{"formula": "DyNi4Sn", "sg": "Cmmm, orthorhombic", "xc": "PET-OMat-S (machine-learned potential)", "lowest ω_opt(Γ) (< 0 if imaginary) [cm^-1]": 72.97}
{"formula": "TiV4W", "sg": "F-43m, cubic", "case": "(001)-plane biaxial strain: +2%", "xc": "r2SCAN", "lowest ω_opt(Γ) (< 0 if imaginary) [cm^-1]": 139.7}
{"formula": "LaPdZnGe2", "sg": "I-4m2, tetragonal", "case": "(110)-plane biaxial strain: +2%", "xc": "HSE06", "lowest ω_opt(Γ) (< 0 if imaginary) [cm^-1]": 44.75}
{"formula": "Nb6Mn4CoPd", "sg": "I4/mmm, tetragonal", "xc": "r2SCAN", "lowest ω_opt(Γ) (< 0 if imaginary) [cm^-1]": 71.13}
{"formula": "VPd3Se4", "sg": "P-43m", "xc": "PET-OMat-S (machine-learned potential)", "lowest ω_opt(Γ) (< 0 if imaginary) [cm^-1]": 56.00}
{"formula": "SnGe3S2Se2", "sg": "R3m", "case": "at 1.5 GPa", "xc": "PBEsol", "lowest ω_opt(Γ) (< 0 if imaginary) [cm^-1]": 50.70}
{"formula": "delafossite CuScO2", "sg": "R-3m, rhombohedral", "xc": "r2SCAN", "lowest ω_opt(Γ) (< 0 if imaginary) [cm^-1]": -254.4}
{"formula": "Ta2PtCu3", "sg": "R-3m", "case": "on the lattice of Ta2PtAl3", "xc": "EAM (force field)", "remark": "doubtful: it relaxed to a cell whose proportions differ from the given one's by over 8%", "lowest ω_opt(Γ) (< 0 if imaginary) [cm^-1]": -72.35}